{"formula": "Si-site C complexed with H in the vicinity of the interface between SiO₂ and basal-plane 4H-SiC", "case": "depth 5.8 Å in the 4H-SiC, SiO₂ on Si-face (0001), interface 1", "xc": "HISS", "remark": "one site in one model; shallow levels aren't counted; the passivant doesn't stay bonded at the defect", "stable charge with the Fermi level at the VBM of 4H-SiC [e]": 1, "stable charge with the Fermi level at the CBM of 4H-SiC [e]": -1}